Calculated properties

compound & system & functional & remark & result \\
\hline
RhCp(CO) adsorbed on Rh(100) & - & rev-vdW-DF2 & this method missed its lab check; a ligand is bound by another atom than usual; an adsorbate's ring lies on the surface, and has nearly left its metal & E$_{f}$ (vs. Rh(s), CH$_{4}$(g), H$_{2}$O(g), H$_{2}$(g)) 5.02 eV \\
Ir(C2H4)(acac) adsorbed on Ir(100) & acac: acetylacetonate & optB88-vdW//rev-vdW-DF2 & the same calculation in rev-vdW-DF2 missed its lab check & E$_{f}$ (vs. Ir(s), CH$_{4}$(g), H$_{2}$O(g), H$_{2}$(g)) 4.88 eV \\
SiH$_{2}$CH$_{3}$ on Si-terminated C54 TiSi$_{2}$(111) with 8.8 preadsorbed Si atoms per nm² & lateral cell area: 1.36 nm² & optB88-vdW//rev-vdW-DF2 & the same calculation in rev-vdW-DF2 missed its lab check on clean surfaces & E$_{f}$ [CH$_{4}$(g)/SiH$_{4}$(g)/H$_{2}$(g) reference] -0.46 eV; weakening of adsorption relative to the clean surface (positive if weaker) -0.21 eV \\
N adatom on Ru(0001) with 1.9 1,3-cyclohexadiene molecules per nm² preadsorbed & 1.59 nm² cell, chd: 1,3-cyclohexadiene & r2SCAN+rVV10//rev-vdW-DF2 & the same calculation in rev-vdW-DF2 missed its lab check on clean surfaces & formation energy w.r.t. NH$_{3}$(g) + H$_{2}$(g) -0.19 eV \\